compound	space group	case	theory	remark	average electron effective mass [m₀]
orthorhombic strontium zirconium trioxide	Pnma, No. 62	-	r²SCAN	-	0.69
SrZnO2 (strontium zincate)	P3_121, No. 152	-	LDA	-	0.35
Cs2SnBrCl3I2	Fmm2, No. 42	-	r²SCAN	-	0.42
ordered Hg0.2Zn0.8Te	Imm2, No. 44	-	GGA-PBEsol	-	0.06
Hg2SiTe4	I-42m, No. 121	-	GGA-PBEsol	-	0.09
HfSnO4	I4_1/amd, No. 141	-	mBEEF	-	0.39
Li2TlCl3	Immm, No. 71	-	mBEEF	-	0.60
Na4InRh3Se8	R-3m, No. 166	-	GGA-PBEsol	-	0.32
In3Bi3Te2Se4	P1, No. 1	-	r²SCAN	-	0.51
ordered W0.5Mo0.5S1.5Se0.5	Pmn2_1, No. 31	2D sheet, 2 layers	rVV10	doubtful	0.45
SrMoWS6	C2, No. 5	-	GGA-PBEsol	-	0.41
CoSeBr	C2/m, No. 12	2D sheet, 4 layers	r2SCAN+rVV10	doubtful	0.44
SrPb4Se4S	Immm, No. 71	-	r²SCAN	doubtful	0.22
Al2MoO6	P42/mnm	-	LAK	-	1.08
ordered In0.4Ga0.6P0.8As0.2	Cm, No. 8	-	LDA	-	0.05
Ti2Ru3Sb2	R3m, No. 160	-	r²SCAN	-	0.69